neutral Cs atom interacting with a neutral Ta atom in vacuum, lowest-lying state found, central collision (b = 0), energy in the centre-of-mass frame; scalar-relativistic r²SCAN (remark: not checked against measurements; lacks spin-orbit coupling, which matters here); distance of closest approach (at 1 eV): 2.305 Å; distance of closest approach (at 3 eV): 2.128 Å; distance of closest approach (at 10 eV): 1.861 Å; distance of closest approach (at 30 eV): 1.591 Å; distance of closest approach (at 100 eV): 1.284 Å
neutral B atom interacting with a neutral Cd atom in vacuum, lowest-lying state found, central collision (b = 0), energy in the centre-of-mass frame; scalar-relativistic ωB97M-V (remark: not checked against measurements); distance of closest approach (at 1 eV): 1.842 Å; distance of closest approach (at 3 eV): 1.636 Å; distance of closest approach (at 10 eV): 1.353 Å; distance of closest approach (at 30 eV): 1.078 Å; distance of closest approach (at 100 eV): 0.812 Å; distance of closest approach (at 300 eV): 0.605 Å
neutral Pb atom interacting with a neutral Bi atom in vacuum, lowest-lying state found, central collision (b = 0), energy in the centre-of-mass frame; scalar-relativistic LDA (remark: not checked against measurements; lacks spin-orbit coupling, which matters here); distance of closest approach (at 1 eV): 2.080 Å; distance of closest approach (at 3 eV): 2.000 Å; distance of closest approach (at 10 eV): 1.832 Å; distance of closest approach (at 30 eV): 1.613 Å; distance of closest approach (at 100 eV): 1.339 Å
an isolated pair of neutral Ca and Ga atoms, lowest electronic state found, head-on collision, by centre-of-mass energy; scalar-relativistic Hartree-Fock (remark: not checked against measurements); distance of closest approach (at 1000 eV): 0.522 Å; distance of closest approach (at 3000 eV): 0.353 Å
neutral Zr atom interacting with a neutral Tl atom in vacuum, lowest-lying state found, central collision (b = 0), energy in the centre-of-mass frame; scalar-relativistic CCSD(T) (remark: not checked against measurements; lacks spin-orbit coupling, which matters here; less sure, as one determinant describes the pair poorly); distance of closest approach (at 1 eV): 2.273 Å; distance of closest approach (at 3 eV): 2.109 Å
an isolated pair of neutral Ar and K atoms, lowest electronic state found, head-on collision, by centre-of-mass energy; scalar-relativistic MP2 (remark: not checked against measurements); distance of closest approach (at 1 eV): 2.383 Å; distance of closest approach (at 3 eV): 2.074 Å; distance of closest approach (at 10 eV): 1.724 Å; distance of closest approach (at 30 eV): 1.376 Å; distance of closest approach (at 100 eV): 0.989 Å; distance of closest approach (at 300 eV): 0.724 Å
an isolated pair of neutral C and Ar atoms, lowest electronic state found, head-on collision, by centre-of-mass energy; scalar-relativistic Hartree-Fock (remark: not checked against measurements); distance of closest approach (at 1 eV): 2.008 Å; distance of closest approach (at 3 eV): 1.605 Å; distance of closest approach (at 10 eV): 1.238 Å; distance of closest approach (at 30 eV): 0.990 Å; distance of closest approach (at 100 eV): 0.747 Å; distance of closest approach (at 300 eV): 0.513 Å
neutral Ga atom interacting with a neutral Os atom in vacuum, lowest-lying state found, central collision (b = 0), energy in the centre-of-mass frame; scalar-relativistic Hartree-Fock (remark: not checked against measurements; lacks spin-orbit coupling, which matters here); distance of closest approach (at 1 eV): 2.040 Å; distance of closest approach (at 3 eV): 1.899 Å; distance of closest approach (at 10 eV): 1.656 Å; distance of closest approach (at 30 eV): 1.409 Å; distance of closest approach (at 100 eV): 1.127 Å